Computed values

single Zn adatom at a triangular-microfacet step edge (B step) on the (0001) face of Ti by transition-state theory on RPBE with PBEsol's prefactor (remark: the same calculation in r2SCAN+rVV10 missed its lab check on barriers) => step-edge diffusion hop rate per path along the lower side of the step at 25 °C 1.8e+07 s⁻¹, step-edge diffusion hop rate per path along the lower side of the step at 100 °C 1.9e+08 s⁻¹, step-edge diffusion hop rate per path along the lower side of the step at 250 °C 2.7e+09 s⁻¹, step-edge diffusion hop rate per path along the lower side of the step at 400 °C 1.2e+10 s⁻¹
single Hf adatom at a densely packed step edge of Au(100) by transition-state theory on PBEsol (remark: the same calculation in r2SCAN+rVV10 missed its lab check on barriers; the adatom is metastable, as it's lower once it enters or rearranges the surface; the prefactor is assumed, and may be tenfold off) => step-edge diffusion hop rate per path along the lower side of the step at 25 °C 28000 s⁻¹, step-edge diffusion hop rate per path along the lower side of the step at 100 °C 1.7e+06 s⁻¹, step-edge diffusion hop rate per path along the lower side of the step at 250 °C 1.9e+08 s⁻¹, step-edge diffusion hop rate per path along the lower side of the step at 400 °C 2.8e+09 s⁻¹